Computed values

r2SCAN+rVV10 predicts that the reaction Ru(tmm)(CO)3 → Ru(tmm)(CO)2* + CO* (Ru(tmm)(CO)3 = tricarbonyl(trimethylenemethane)ruthenium) at a full inhibitor layer of acetylacetone (enol) (bound by Hacac → C5H7O2* + H*; 2.6 per nm²) on clean C54-TiSi2(001) surface (surface cell area 1.57 nm²) (remark: not checked against measurements; a higher saddle may lie on the way; from a constrained structure, not a true saddle; the inhibitors move aside, over an unknown barrier; the slab has a lower form) has a transition-state energy (relative to the separated reactants) of 1.62 eV, an activation barrier (from the adsorbed state) of 2.12 eV and a shift of the transition-state energy by the inhibitor (inhibited less uninhibited surface, each at its best site) of 4.01 eV.
HSE06 predicts that an O vacancy near the interface of monoclinic-phase ZrO2(001) on an amorphous SiO2 layer (0.6 Å deep in the a-SiO2 layer measured from interface 1, bonded to 1 Si and 1 Zr) (remark: one site in one model; this method missed its lab check) has an isotropic Zr-91 hyperfine coupling of the atom with the most spin (charge state -1) of 83.8 MHz.
r2SCAN predicts that one added water molecule (whole or as two hydroxyls) in amorphous Ga-Zn oxide (Ga:Zn = 1:5) (charge 0, as two hydroxyls, with O bonded to Zn at 1.95 Å, Zn at 1.96 Å, and O bonded to Zn at 2.02 Å, Ga at 2.05 Å, Zn at 2.06 Å) (remark: a learned potential made the glass) has a highest harmonic wavenumber of the defect's atoms, with the host held of 3280 cm-1 and a mean Bader charge of that O of -1.30 e.
harmonic transition-state theory on r2SCAN+rVV10//rev-vdW-DF2 gives Rh(111): cyclo[CH(O)CH2CHCHCHCH]* → cyclo[CH(O)CHCHCHCHCH]* + H* (remark: the same calculation in rev-vdW-DF2 missed its lab check on barriers; the saddle is mainly another motion than the bond's breaking; the slab's lower magnetic state isn't used) a log10 of the forward rate constant in s⁻¹ (200 °C) of 9.1, a log10 of the forward rate constant in s⁻¹ (300 °C) of 9.8, a log10 of the forward rate constant in s⁻¹ (400 °C) of 10.2 and a log10 of the backward rate constant in s⁻¹ (300 °C, per site at unit coverages) of 3.3.